First-principles data

TiN(100) (clean surface), reaction [C6H9]* + RuO4 → [C6H9]O2RuO2* at a full inhibitor layer of 1-hexyne (bound by BuCCH → C6H9* + ½ H2; 5.6 per nm²), less one molecule per cell,, in-plane cell area 1.78 nm² / r2SCAN+rVV10 (remark: an unconfirmed saddle; its electronic state is in doubt; other bonds change too) / TS C···O distance, shorter reacting contact 1.86 angstrom / longer reacting C-O distance at the transition state 3.21 angstrom
hydroxylated m-HfO2(-111) (2.3 terminal OH/nm², 2.3 bridging OH/nm²), reaction Ru(tmm)(CO)3 → RuC7H6O3* (in which the surface's O-H bond parts; Ru(tmm)(CO)3 = tricarbonyl(trimethylenemethane)ruthenium) at a full inhibitor layer of (dimethylamino)trimethylsilane (bound by SiMe3(NMe2) + H* → SiC3H9* + C2H7N; 3.1 per nm²), less one molecule per cell,, in-plane cell area 1.31 nm² / r2SCAN+rVV10 (remark: the reference layer relaxed to a lower form) / interatomic distance between the reacting carbon and oxygen atoms at the transition state 1.98 angstrom / interatomic distance between the reacting oxygen and hydrogen atoms at the transition state 3.14 angstrom
hydroxylated wurtzite ZnO(0001), with 5.6 bridging OH per nm², reaction Ru(tmm)(CO)3 → RuC7H6O3* (in which the surface's O-H bond parts; Ru(tmm)(CO)3 = tricarbonyl(trimethylenemethane)ruthenium) at a full inhibitor layer of (dimethylamino)trimethylsilane (bound by SiMe3(NMe2) + H* → SiC3H9* + C2H7N; 2.8 per nm²), less one molecule per cell,, 1.44 nm² cell / r2SCAN+rVV10 (remark: the polar slab has an unscreened field) / interatomic distance between the reacting carbon and oxygen atoms at the transition state 1.36 angstrom / interatomic distance between the reacting oxygen and hydrogen atoms at the transition state 1.29 angstrom